compound & space group & case & functional & result & observed \\
\hline
Fe7Ge4 & P-6m2 & ε_biax = -1% in the (11-20) plane & GGA-PBE & cell length a 4.042 Å; cell parameter along the c axis 9.846 Å; ρ 8.052 g/cc; average nearest-neighbor distance 2.374 Å; minimum first-shell coordination distance d_min of Ge 2.330 Å; d_max from Ge to its first coordination shell 2.695 Å & - \\
TaTi3C4 & Pm-3m & - & GGA-PBE & cell length a 4.376 Å; ρ 7.383 g/cc; average nearest-neighbor distance 2.188 Å & - \\
MnB2 & P6/mmm & - & GGA-PBEsol & cell length a 2.987 Å; cell parameter along the c axis 2.881 Å; ρ 5.710 g/cc; average nearest-neighbor distance 1.899 Å; minimum first-shell coordination distance d_min of B 1.725 Å; d_max from B to its first coordination shell 1.725 Å & a = 3.007, c = 3.037 Å (AlB2 type), density 5.3 g/cm³ \\
stannite Cu2ZnGeSe4 & - & ε_biax = +3% in the (001) plane & GGA-PBEsol & cell length a 5.729 Å; cell parameter along the c axis 10.67 Å; ρ 5.509 g/cc; average nearest-neighbor distance 2.406 Å; minimum first-shell coordination distance d_min of Ge 2.438 Å; d_max from Ge to its first coordination shell 2.438 Å & unstrained Cu2ZnGeSe4 (I-42m): a = 5.61 Å (reported as stannite, Cu/Zn disorder likely, X-ray diffraction); unstrained Cu2ZnGeSe4 (tetragonal stannite, I-42m): density 5.5 g/cm³ (observed) \\
Ti3Co3GeSi2 & P-62m & - & GGA-PBE & cell length a 6.050 Å; cell parameter along the c axis 3.775 Å; ρ 6.233 g/cc; average nearest-neighbor distance 2.421 Å; minimum first-shell coordination distance d_min of Ge 2.412 Å; d_max from Ge to its first coordination shell 2.668 Å & - \\
TiTaNbN3 & Imm2 & ε_biax = +3.6% in the (010) plane & r²SCAN & cell length a 3.170 Å; b-axis lattice constant 4.276 Å; cell parameter along the c axis 9.674 Å; ρ 9.211 g/cc; average nearest-neighbor distance 2.132 Å; minimum first-shell coordination distance d_min of Ta 2.153 Å & - \\
ordered WReSe0.5Te3.5 & P3m1 & - & r²SCAN+rVV10 & cell length a 3.572 Å; cell parameter along the c axis 27.43 Å; ρ 9.384 g/cc; average nearest-neighbor distance 2.676 Å & - \\
Zn2SSe & P3m1 & - & GGA-PBEsol & cell length a 3.885 Å; cell parameter along the c axis 25.46 Å; ρ 4.827 g/cc; average nearest-neighbor distance 2.356 Å; minimum first-shell coordination distance d_min of S 2.316 Å; d_max from S to its first coordination shell 2.357 Å & - \\
CuInTe2 & R-3m & - & GGA-PBEsol & cell length a 4.049 Å; cell parameter along the c axis 20.23 Å; ρ 7.519 g/cc; average nearest-neighbor distance 2.817 Å & CuInTe2 (chalcopyrite, I-42d): density 6.1 g/cm³ \\
ordered Sn0.5Si0.5O2 & C2/m & ε_biax = +2% in the (100) plane & GGA-PBEsol & cell length a 12.09 Å; b-axis lattice constant 5.922 Å; cell parameter along the c axis 8.294 Å; ρ 2.959 g/cc; average nearest-neighbor distance 1.697 Å; minimum first-shell coordination distance d_min of Sn 1.912 Å & - \\
MoReS2Se2 & P3m1 & at 1.5 GPa & PBE+D3(BJ) & cell length a 3.164 Å; cell parameter along the c axis 12.18 Å; ρ 7.926 g/cc; average nearest-neighbor distance 2.432 Å; minimum first-shell coordination distance d_min of Mo 2.393 Å; d_max from Mo to its first coordination shell 2.515 Å & - \\
gamma-CuI & F-43m & ε_biax = -1.5% in the (111) plane & GGA-PBEsol & cell length a 5.909 Å; ρ 6.134 g/cc; average nearest-neighbor distance 2.559 Å; minimum first-shell coordination distance d_min of I 2.559 Å; d_max from I to its first coordination shell 2.561 Å; (111) out-of-plane strain 1.278 % & unstrained CuI (F-43m): density 5.63 g/cm³ (298 K); unstrained CuI (zincblende, F-43m): a = 6.08 Å (X-ray diffraction) \\